Computed values

1. PtSnGe (space group F-43m): r2SCAN states at the Fermi level 0.33 per eV per atom
2. HfNb3V8 (space group #156): r2SCAN states at the Fermi level 1.26 per eV per atom
3. Mn4Ga11 (space group #2): r2SCAN states at the Fermi level 0.34 per eV per atom
4. Sc2IrIn8 (space group P4/mmm): r2SCAN states at the Fermi level 0.37 per eV per atom
5. Ni5SbTe2 (space group #139): r2SCAN+rVV10 states at the Fermi level 0.63 per eV per atom
6. ScMg3Zn4 (space group #139): r2SCAN states at the Fermi level 0.37 per eV per atom
7. TiCo3H (space group Pm-3m): r2SCAN states at the Fermi level 0.48 per eV per atom
8. Pt3Cu3In2 (space group Pmmm): r2SCAN states at the Fermi level 0.24 per eV per atom
9. LaPd2Al2 (space group #139): r2SCAN states at the Fermi level 0.69 per eV per atom
10. NbCoRhGa (space group #216): r2SCAN states at the Fermi level 0.12 per eV per atom
11. Fe13Co3 (space group #123): r2SCAN states at the Fermi level 0.45 per eV per atom
12. Ca3AgAu2 (space group #65): r2SCAN states at the Fermi level 0.72 per eV per atom
13. WMoNi6 (space group #25): r2SCAN states at the Fermi level 0.68 per eV per atom
14. La6Cu5Au (space group #71): r2SCAN states at the Fermi level 0.75 per eV per atom
15. Sc5Ga2Ge (space group #140): r2SCAN states at the Fermi level 0.72 per eV per atom
16. Ba2AuZn3 (space group Fmmm): r2SCAN states at the Fermi level 0.56 per eV per atom